With r2SCAN+SOC, we obtain for a (100)-oriented surface of Au6Zr2Sc (C2/m, no. 12) (film thickness 4.3 Å) a work function Φ of 3.59 eV.